## a CuInP2S6-type monolayer of CuYP2Se6, uniform polarization reversal at fixed lattice
HSE06 on r2SCAN+rVV10 geometries results
remark: not checked against measurements; not at this method's own saddle
switching barrier: 40.81 meV per 10-atom cell

## CuInP$_{2}$S$_{6}$-type monolayer of CuGaP$_{2}$S$_{6}$, fixed-lattice uniform reversal
HSE06 on r2SCAN+rVV10 geometries results
remark: not checked against measurements; not at this method's own saddle
switching barrier: 210.92 meV per 10-atom cell